Computed values

[transition-state theory on r2SCAN+rVV10 (no better than guessing on published processes)] bare TiN(100) substrate compared with an amorphous Si3N4 substrate exposing 4.3 NH2 and 4.3 NH sites per nm², initial uptake of tricarbonyl(trimethylenemethane)ruthenium after the inhibitor trimethoxy(propyl)silane (100 Pa; a layer with a one-molecule gap in each cell wherever it stays), precursor at 10 Pa (remark: this method missed its lab check on sticking probabilities; first steps on ideal surfaces, not a film's selectivity; one patch of a glass that a learned potential made; the limits are for a further step that takes 1 s or no time; the slab has a lower form; this approach missed its lab check on selectivity): lower bound on log₁₀(r_TiN(100)/r_Si3N4) at 150 °C = 9.8, lower bound on log₁₀(r_TiN(100)/r_Si3N4) at 250 °C = 5.3, lower bound on log₁₀(r_TiN(100)/r_Si3N4) at 350 °C = 2.3, upper limit of lg(R_TiN(100)/R_Si3N4) at T = 150 °C = 13.8, upper limit of lg(R_TiN(100)/R_Si3N4) at T = 250 °C = 13.8, upper limit of lg(R_TiN(100)/R_Si3N4) at T = 350 °C = 12.1